First-principles data

formula & symmetry & theory & modulus of elasticity in shear [GPa] & modulus of elasticity in tension [GPa] \\
\hline
Gd2Au2In & P4/mbm & r2SCAN meta-GGA & 34 & 90 \\